Calculated properties

formula; space group; system; functional; remark; result
aqueous complexation reaction [Mn(H2O)6]3+ + NH3 = [Mn(NH3)(H2O)5]3+ + H2O; -; -; ωB97M-V/SMD//B3LYP-D4 with 12 explicit outer waters; "this method missed its lab check; the method's mean absolute error on like measurements is 1.8 log units"; "binding constant expressed as log10 K at 25 °C 6.5; standard free energy of reaction (ΔG°_r, 25 °C) -37.3 kJ mol⁻¹"
inward H diffusion at Ir(111); -; adsorbed hydrogen at 10.3 atoms per nm² (6 per cell), only the most loosely bound atom leaving the adlayer, from its most favorable surface site to its most favorable site at most 2.15 Å below the surface; RPBE on rescaled rev-vdW-DF2 geometries; "not checked against measurements; a lower route may have been missed; the saddle leads to a state with another adatom moved"; zero-point-exclusive overall barrier height 1.39 eV
P21/c HfO2 with 12.5% of the cations replaced by Ti; -; fully relaxed Hf28Ti4O64 supercell, one special quasi-random structure; PBEsol; not checked against measurements; "pseudocubic lattice parameter, shortest axis 5.059 Å; second-longest pseudocubic lattice parameter 5.143 Å; long-axis lattice parameter of the pseudocubic cell 5.247 Å"
SiO2 (amorphous); -; one Ar atom, passing through a ring of 9 Si and 9 O at one periodic cell's bottleneck, centred 2.57 Å from the nearest atom of the undisturbed structure, closest contact 2.78 Å between Ar of the gas and O of the glass; r2SCAN on r2SCAN+rVV10 geometries; "not checked against measurements; a learned potential made the glass"; "permeation activation energy EP (maximum along the most favorable pathway through the glass, measured from the free gas) 0.35 eV; diffusion activation energy ED (maximum along the most favourable pathway through the glass, measured from the most stable site) 0.43 eV"
gas-phase reaction Ga(hfac)3 + H2O → Ga(OH)(hfac)2 + Hhfac; -; hfac: hexafluoroacetylacetonato; ωB97M-V//PBE0-D3(BJ); not checked against measurements; "enthalpy change of the reaction at 298 K 84.8 kJ mol⁻¹; ΔG (298 K, 1 bar) 63 kJ mol⁻¹; ΔG (500 K, 1 bar) 47 kJ mol⁻¹; ΔG (700 K, 1 bar) 31 kJ mol⁻¹"
reaction ZrCl2(OH)2(g) + e⁻ → ZrCl(OH)2⁺(g) + Cl(g) + 2e⁻; -; -; ωB97M-V//ωB97X-D3(BJ); not checked against measurements; thermochemical threshold Eth(0 K) 11.92 eV
gaseous TiFCl2⁻; -; triplet, anion of: dichlorofluorotitanium; ωB97X-D3(BJ); -; "distance between Ti and F 1.853 Å; titanium–chlorine distance (centre to ligand) 2.361 Å; Cl–Ti–Cl interatomic angle 115 deg; Cl–Ti–F angle 123 deg"
lone Mo adatom on a coherently strained 2 ML Mo overlayer on Ta(110); -; -; transition-state theory on PBEsol with r2SCAN+rVV10's prefactor; "not checked against measurements; the added element's arrangement is assumed"; "single-path hopping rate in the most favourable direction at 25 °C 25 s⁻¹; single-path hopping rate in the most favourable direction at 100 °C 3600 s⁻¹; single-path hopping rate in the most favourable direction at 250 °C 1.1e+06 s⁻¹; single-path hopping rate in the most favourable direction at 400 °C 2.5e+07 s⁻¹"
rutile SnO2; P42/mnm; Ca on Sn's site; DD-RSH-CAM; -; "shortest Ca–O bond length, q = +1 2.08 Å; off-center displacement of Ca (charge state +1) 0.37 Å; shortest Ca–O bond length, q = 0 2.20 Å; off-center displacement of Ca (charge state 0) 0.00 Å; shortest Ca–O bond length, q = -1 2.19 Å; off-center displacement of Ca (charge state -1) 0.11 Å"
an isolated pair of neutral Ru and Tl atoms; -; lowest electronic state found, the interaction energy over the bare nuclei's repulsion; scalar-relativistic r2SCAN; "not checked against measurements; lacks spin-orbit coupling, which matters here"; "screening function at r = 1.1 Å 0.00400; screening function at r = 1.2 Å 0.00286; screening function at r = 1.3 Å 0.00204; screening function at r = 1.4 Å 0.00144; screening function at r = 1.5 Å 0.00101; screening function at r = 1.6 Å 0.000698"
O vacancy with added H near the interface of amorphous HfO2 on monolayer WSe2; -; a-HfO2 side of interface 1, d = 2.0 Å; HSE06+D3(BJ); "one site in one model; the passivant doesn't stay bonded at the defect"; "total spin magnetisation in charge state +3 0.00 μB; length of the shortest bond formed by the H atom, with O, charge state +3 0.964 Å; IAO-based partial atomic charge on H at total charge +3 0.39 e"
SiH3(NMe2) adsorbed on bare hexagonal La2O3(0001); -; coverage 0.83 per nm², intact; ωB97M-V//r2SCAN+rVV10; not checked against measurements; Ead (negative values indicate attraction to the surface) -1.26 eV
aqueous cleavage of the Si-F bond of Si(SiH3)3-F (a cluster model of silicon after a halogen's etch) by water (helped by F⁻); -; microsolvated by 3 extra waters, 1 mol/L etchant, associative route; ωB97M-V/SMD//B3LYP-D4; this method missed its lab check; "gas-phase electronic contribution to the activation free energy at 25 °C 22.6 kJ mol⁻¹; implicit solvation contribution to the free energy barrier at 25 °C 28.6 kJ mol⁻¹; contribution of the zero-point energy change to the free energy of activation at 25 °C -2.7 kJ mol⁻¹; finite-temperature enthalpy correction to the Gibbs free energy barrier (without ZPVE) at 25 °C -6.0 kJ mol⁻¹; −TΔ‡S (25 °C) 12.9 kJ mol⁻¹"
Rh; Fm-3m; cleavage through a sheet of Al on Rh sites in the (111) plane, 4.0 Al per nm² or 1 per 4 primitive cells of the plane, neutral cell, cut between atomic planes 2.19 Å apart; PBEsol on rescaled r2SCAN geometries; not checked against measurements; ideal work of separation to form two relaxed surfaces 4.80 J/m^2
Hf0.5Zr0.5O2 + 6.25 at.% Sc (cation basis), orthorhombic Pbca, antipolar, with 1.56% of O sites empty to balance the dopant charge; -; epitaxially strained to the (001) plane of the polar phase at 0% biaxial strain, in its own lowest-energy orientation, single Hf15Zr15Sc2O63 SQS; r2SCAN+rVV10; not checked against measurements; relative energy with respect to the ferroelectric Pca2_1 film -12.2 meV per formula unit
bare Mo(110); -; "C atom (bonded to H and 2 C, and to Mo of the surface; C-C 1.43 to 1.45 Å, C-surface Mo 2.55 Å; one of 3 alike) of intact adsorbed benzene, coverage 0.89 per nm²"; RPBE ΔSCF on r2SCAN+rVV10 geometries; its lab check passed, but had no case like this; C 1s core-electron binding energy (CEBE) from EF on a scale anchored to one measured line 284.53 eV
clean (0001) facet of Ru; -; "RuO4 adsorbed on a full inhibitor layer of pivalic acid (bound by tBuCOOH → C5H9O2* + ½ H2; 3.8 per nm²), less one molecule per cell,, surface cell area 1.57 nm²"; r2SCAN+rVV10; "not checked against measurements; the inhibitors move aside, over an unknown barrier"; non-dissociative adsorption energy (negative if bound) -4.77 eV
gallium nitride; -; lead atom occupying a gallium lattice site, M_tot = 1 μ_B at q = 0, M_tot = 0 μ_B at q = -1; HISS; such values missed their lab check; "vertical photoionisation energy for electron release from charge state -1 1.29 eV; photon energy of vertical emission on hole capture at charge -1, if radiative 2.77 eV"
(310) twin boundary of monoclinic HfO2; -; -; r²SCAN; "from thin grains and few k-points, so it can be tenths of an eV off; the two grains' band edges are offset, which narrows the gap; a lower structure may exist"; "energy of the highest occupied state relative to the bulk valence-band top 0.59 eV; lowest empty level relative to the bulk CBM 0.00 eV"
gas-phase reaction ScCl3(NH2Me) → ScCl3 + MeNH2; -; -; CCSD(T)//PBE0-D3(BJ); not checked against measurements; DH_298 (bond dissociation enthalpy) 177.7 kJ mol⁻¹
Sn4As3; R-3m; r2SCAN structure; r²SCAN; without dispersion, so weakly bound layers or chains may lie too far apart; "ballistic conductance per unit area across the (0001) plane 0.296 ×10¹⁵ S/m²; ballistic conductance per unit area across the (10-10) plane 0.428 ×10¹⁵ S/m²; ballistic conductance per unit area across the (11-20) plane 0.436 ×10¹⁵ S/m²; ballistic conductance per unit area across the (10-11) plane 0.424 ×10¹⁵ S/m²"
gas-phase oxidative-addition TS for RhCl(CO)2 + N2H4 → Rh(NH2)2Cl(CO)2; -; reaction path with 2S+1 = 1; ωB97X-D3(BJ); spin-contaminated; "magnitude of the imaginary vibrational frequency 668 cm^-1; Hirshfeld partial charge summed over the first reactant's atoms -0.02 e; magnitude of the net spin population on the first reactant's atoms 0.42"
iPrOH adsorbed on a free sheet of graphene; -; not dissociated, surface concentration 0.77E14 cm-2; rev-vdW-DF2//r2SCAN+rVV10; -; Ead (negative values indicate attraction to the surface) -0.30 eV
gas-phase reaction RhCp(C2H4)2 → Rh(C2H4)2 + Cp; -; -; a collision-limit estimate on ωB97M(2)//PBE0-D3(BJ); "not checked against measurements; far from the other functionals"; "upper-limit estimate of log10(k∞ / s⁻¹) at T = 200 °C -22.6; upper-limit estimate of log10(k∞ / s⁻¹) at T = 300 °C -15.2; upper-limit estimate of log10(k∞ / s⁻¹) at T = 400 °C -10.0"
gas-phase reaction TiCl3(NEt2) → TiHCl3 + EtN=CHMe; -; -; transition-state theory on ωB97M-V//PBE0-D3(BJ); "not checked against measurements; the saddle lies below the separated products"; "log10 of the HPL rate constant k∞ in s⁻¹ at 200 °C -8.4; log10 of the HPL rate constant k∞ in s⁻¹ at 300 °C -4.6; log10 of the HPL rate constant k∞ in s⁻¹ at 400 °C -2.0"
amorphous InGaZnO4; -; O atom (neighbours Ga at 1.85 Å (which has 4 O), Zn at 1.90 Å (4 O), In at 2.26 Å (6 O), In at 2.32 Å (6 O)), defect-free, quenched sample 8, 1 eV broadening, energy scale calibrated to ZnO's measured peak; r2SCAN with half a core hole; "not checked against measurements; a learned potential made the glass"; "O K-edge absorption cross section at the 1st of 2 peaks 0.97 Mb; σ_abs at O K-edge peak 2 of 2 1.28 Mb"
gas-phase reaction ZnPh2 → ZnPh + Ph; -; -; r2SCAN-D4//PBE0-D3(BJ); not checked against measurements; DH_298 (bond dissociation enthalpy) 322.4 kJ mol⁻¹
pair of neutral F and Co atoms in vacuum; -; F → Co (at rest), vs. E_lab, classical scattering on the repulsive part of V(r), lowest state found; scalar-relativistic r2SCAN; not checked against measurements; "Sn at 132 eV 108 eV Å²; Sn at 397 eV 184 eV Å²; Sn at 1322 eV 304 eV Å²; Sn at 3967 eV 415 eV Å²"
amorphous In-Ga mixed oxide with a molar In-to-Ga ratio of 3:1; -; "O atom (bonded to 2 In and 1 Ga; 3.39 Å from the defect) at interstitial H (charge +1; as a hydroxyl; nearest metals In at 2.5 Å, In at 2.7 Å, In at 2.7 Å, In at 2.9 Å and In at 3.0 Å)"; LAK on r2SCAN geometries; "such values missed their lab check; a learned potential made the glass; includes a lasting rearrangement of the glass"; ¹⁷O quadrupole coupling constant (C_Q) 5.08 MHz
gaseous SiMe(NC4H8); -; name: methyl(pyrrolidino)silicon; r2SCAN-D4//ωB97X-D3(BJ); "not checked against measurements; more diffuse functions might bind the anion more; the ion is at best metastable"; "adiabatic electron affinity (AEA) 0.07 eV; anion vertical electron detachment energy (VEDE) 0.39 eV"
gaseous Mg(iPr)Cl; -; name: chloro(isopropyl)magnesium; ωB97M-V without VV10//ωB97X-D3(BJ); -; permanent electric dipole moment 2.30 D
gallium arsenide; -; antimony atom occupying an arsenic lattice site, Δμi = 0 for all elements, relative to the elemental phases; HSE06; not checked against measurements; "formation energy ΔEf with the Fermi level at the center of the bandgap 0.68 eV; most stable charge state with the Fermi level at midgap 0.00 e; formation energy in the 0 charge state with the Fermi level at the valence band maximum 0.68 eV"